Al4GaP5 (I-4, No. 82), neutral P vacancy (next to 4 Al), 30-atom supercell, referenced to the pure elements by MS2 (remark: doubtful: it includes the strain energy of another functional's geometry) -> defect formation enthalpy ΔHf 4.8 eV
ceria (CeO2), neutral O self-interstitial, Ce-rich environment, 24 atoms per supercell by r2SCAN (remark: doubtful: it includes the strain energy of another functional's geometry) -> defect formation enthalpy ΔHf 7.3 eV